{"formula": "PtZn3", "sg": "I4/mmm", "case": "Pd-for-Pt substitution (Pd(Pt)), 1 out of 9", "xc": "DFT (r2SCAN)", "lattice parameter a [Å]": 3.741, "unit-cell parameter c [Å]": 7.960, "mean distance between the dopant and its 12 nearest neighbours [Å]": 2.704, "ΔV/V (per-atom volumes) [%]": -0.033}
{"formula": "CuNb2O6", "case": "thin film exposing the (100) face, ~11 Å thick, indexed on the ordered crystal's axes", "xc": "DFT (r2SCAN)", "remark": "not the ground state", "largest atomic spin magnetic moment [μB]": 0.686}
{"formula": "V6B3C", "sg": "C2/m", "xc": "DFT (r2SCAN)", "cell volume per atom [Å3/atom]": 10.3}
{"formula": "In7GaAs7Sb", "sg": "Cm", "case": "Zn substituting for In (site 1 of 5), 1 in 14", "xc": "SCAN+rVV10", "remark": "doubtful: it includes the strain energy of another functional's geometry", "ΔE_sub [eV]": 0.56}
{"formula": "In5Ga2P2As5", "sg": "Cm", "case": "Ge substituting for P (next to 1 Ga and 3 In), 1 in 6", "xc": "hybrid DFT (HSE06)", "calculated largest energy gap near the Fermi level [eV]": 0.360, "calculated energy separation between the highest filled and lowest empty states [eV]": 0.000}
{"formula": "Cs4STe", "sg": "R-3m", "xc": "DFT (r2SCAN)", "calculated energy band gap [eV]": 2.15}
{"formula": "Ca2In8Ga", "sg": "P4/mmm", "case": "neutral C interstitial defect (C(i)), 33 atoms/cell", "xc": "DFT (r2SCAN)", "largest atomic shift in the host crystal [Å]": 0.527}
{"formula": "Sc6Sn2O", "sg": "Fm-3m", "case": "(111) surface, 10.2 Å film", "xc": "DFT (r2SCAN)", "electron work function [eV]": 3.83}
{"formula": "Nb4W2Mo3", "sg": "P-3m1", "xc": "DFT (r2SCAN)", "mean density of states in a window of roughly ±0.2 eV centred on EF [states/eV per atom]": 0.509}
{"formula": "La2Ta2O5Se2", "sg": "I4/mmm", "xc": "SOGGA", "mean density of states in a window of roughly ±0.4 eV centred on EF [states/eV per atom]": 0.344}
{"formula": "Hf2N", "sg": "P-3m1", "xc": "DFT (PBEsol)", "ΔEf [eV/atom]": -1.33}
{"formula": "(11-20) Pb3SnO6 surface", "sg": "R-3", "case": "slab thickness = 8.9 Å", "xc": "DFT (PBEsol)", "conduction band minimum below the vacuum level [eV]": 4.59}
{"formula": "Ag8P", "sg": "I4/mmm", "xc": "PET-OMat-S (machine-learned potential)", "G_VRH [GPa]": 15.01, "polycrystalline Young's modulus (Hill) [GPa]": 42.58, "C11 [GPa]": 116.5, "C12 [GPa]": 60.09, "C13 [GPa]": 84.32, "C33 [GPa]": 90.62}
{"formula": "RuCo8S8", "sg": "I4/mmm", "xc": "DFT (r2SCAN)", "lattice parameter a [Å]": 6.917, "unit-cell parameter c [Å]": 9.786}
{"formula": "Sr2MgGa3Al4", "sg": "C222", "case": "Ba-for-Sr substitution (Ba(Sr)), 1 out of 6", "xc": "r2SCAN+SOC", "remark": "doubtful: it includes the strain energy of another functional's geometry", "ΔE_sub [eV]": 0.04}
{"formula": "Al2VO5", "sg": "Cmcm", "xc": "MACE-MPA-0 (machine-learned potential)", "cell volume per atom [Å3/atom]": 10.4}